Simulation summary

Crystal  Symmetry  Case  Theory  Remark  Result
Pt$_2$RhSb (001)  P4/mmm, no. 123  outermost layer a half layer of RhSb, subsurface 2 Pt  r²SCAN  -  out-of-plane displacement of outer rhodium atoms (positive away from the slab centre) -0.28 Å; out-of-plane displacement of outer antimony atoms (positive away from the slab centre) -0.19 Å
InGaZnO$_4$  P2/m, no. 10  Li incorporated on the Zn sublattice complexed with Si incorporated on the Ga sublattice, an ordered alloy  HSE  shallow levels aren't counted  highest thermodynamically stable charge state 1 e; minimum stable charge 0 e
CrPSe$_3$S  C2/m, no. 12  -  HSE  -  calculated single-layer band gap 1.43 eV
tetragonal Mg$_2$TiO$_4$  -  neutral missing Ti atom, Ti-rich  r²SCAN  -  ΔE$_f$ 14.93 eV
Nb0.75Al0.25B2  P6/mmm  random alloy  r²SCAN  -  mean nearest-neighbor Nb–B bond distance 2.44 Å; mean nearest-neighbor Al–B bond distance 2.41 Å
Ba$_2$ZnF$_6$ (116)  I4/mmm, no. 139  outermost layer F, subsurface a half layer of F and Ba  r²SCAN  -  average surface stress (f$_{xx}$ + f$_{yy}$)/2 (positive in tension) 0.5 N/m
SrVF$_5$ (010)  P2$_1$/c, no. 14  outermost layer a half layer of F, subsurface F  r2SCAN+U  -  surface energy 0.46 J m-2
CeRh$_2$Ge$_2$ (101)  I4/mmm, no. 139  outermost layer Ge, subsurface Rh  r²SCAN  -  magnetic moment within the atomic spheres of the uppermost Ce atoms 1.05 Bohr magnetons
C$_{14}$H$_9$CuNO$_5$ (100)  P2$_1$, no. 4  outermost layer H (out of C$_3$H$_3$), subsurface H (out of CH), 2 C (out of C$_3$H$_2$), H, CH$_2$ (out of C$_3$H$_2$), N, C, C (out of CH), C$_3$H$_2$ (out of C$_3$H$_3$) and C  r2SCAN+rVV10  -  surface energy 0.23 J m-2
MnGa$_2$F$_6$ (010)  C2/c, no. 15  outermost layer 2 F, subsurface 2 F, from the bulk band edges  HSE  -  EA 3.89 eV
EuAuIn$_2$ (001)  Cmcm, no. 63  outermost layer In, subsurface EuAu  r²SCAN  -  out-of-plane displacement of outer indium atoms (positive away from the slab centre) -0.06 Å
Mg$_2$Ge$_3$O$_8$  C2/m, no. 12  missing O atom, site 8j at 0.11 0.23 0.87  r2SCAN with HSE06 band edges  further charges may be stable  E$_{ZPL}$ (hole capture, initial charge 0) 3.18 eV; relaxation energy for hole capture in charge state 0 1.52 eV; average phonon energy for hole capture in charge state 0 53 meV; lower bound on the Huang–Rhys factor S for hole capture in charge state 0 28.8; ΔE$_b$ (classical, nonradiative hole capture, q = 0) 0.45 eV; E$_{em}$ (radiative h⁺ capture, initial charge 0) 1.66 eV
Zr$_{0.524}$Ti$_{1.476}$Cu  I4/mmm, no. 139  substitutionally disordered alloy  r²SCAN  -  atomic volume 16.3 Å^3/atom
SiS$_2$  P$\bar{3}$m1, no. 164  -  r2SCAN+rVV10  -  layer thickness d (between outermost atomic centres) 2.62 Å; lattice strain on going from bulk to free-standing monolayer 0.0 %; center-to-center distance between adjacent layers in the bulk 5.89 Å; closest interlayer contact distance 3.78 Å
CaMgSe$_2$  R$\bar{3}$m, no. 166  Li incorporated on the Mg sublattice  r2SCAN with HSE06 band edges  further charges may be stable  trap level E$_t$ − E$_v$ (0/1−) 0.08 eV; trap depth E$_c$ − E$_t$ (0/1−) 3.28 eV
C$_8$H$_{12}$Li$_2$N$_2$O$_{13}$ (010)  P2$_1$/m, no. 11  outermost layer HO$_2$ (out of C$_2$HO$_2$), subsurface 2 H, 2 C (out of C$_2$HO$_2$), O, O, O, 2 C, 3 H, Li$_2$O$_3$N$_2$, 3 H, 2 C, O, O, O and C$_2$HO$_2$, from the bulk band edges  r2SCAN+rVV10  -  ionization energy 8.37 eV